* Ni8N [Fm-3m, cubic]: optPBE-vdW (remark: doubtful: it includes the strain energy of another functional's geometry) ΔE_f 0.06 eV per atom
* BaNiGe2 [R-3m, rhombohedral]: PBEsol ΔE_f -0.54 eV per atom
* Sc3NiCu2 [Cmmm, orthorhombic]: r2SCAN ΔE_f -0.35 eV per atom
* Ba3W2O9 [R-3c, rhombohedral]: BEEF-vdW (remark: doubtful: it includes the strain energy of another functional's geometry) ΔE_f -2.74 eV per atom
* Cs4Sn2Br3ClI4 [C2/m]: PBEsol ΔE_f -1.44 eV per atom
* Ag2CdSnTe3Se [Cm]: PET-OMat-S+D3(BJ) (machine-learned potential) ΔE_f -0.17 eV per atom
* Ag5AuIn4Sb4 [P-1, triclinic]: r2SCAN ΔE_f -0.01 eV per atom
* RuCuAl [F-43m, cubic]: HSE06 ΔE_f 0.23 eV per atom
* Cd4ZnSe4S [P1, triclinic]: HSE06 ΔE_f -0.77 eV per atom
* Ti5PtZn2 [I4/mmm, tetragonal]: MACE-MPA-0 (machine-learned potential) ΔE_f -0.34 eV per atom
* CoCu4Al5 [C2/m, monoclinic]: r2SCAN ΔE_f -0.25 eV per atom
* Mg4La2PtPd [Amm2]: r2SCAN+D3(BJ)+SOC (remark: doubtful: it includes the strain energy of another functional's geometry) ΔE_f -0.62 eV per atom
* Sc6IrAs2 [P-62m, hexagonal]: r2SCAN+D3(BJ)-ATM+SOC (remark: doubtful: it includes the strain energy of another functional's geometry) ΔE_f -1.04 eV per atom
* Au4In3Sb [Pmm2, orthorhombic]: HSE06 (remark: doubtful: it relaxed to a cell whose proportions differ from the given one's by over 8%) ΔE_f -0.17 eV per atom
* Sc3Pd2In3 [P-62m, hexagonal]: r2SCAN ΔE_f -0.78 eV per atom
* Pt4Sn3GeSe4 [P1, triclinic]: HSE06 ΔE_f -0.69 eV per atom